Within HSE06 hybrid DFT, N_Si in beta-silicon nitride (charge -2, spin 1/2, about C1 symmetry, nucleus: N with 1 N at 1.42 Å and 2 Si at 1.75 to 1.78 Å, 1.42 Å from the atom with the most spin) is found to have a net p spin on the atom (in its PAW sphere) of 0.077 electrons.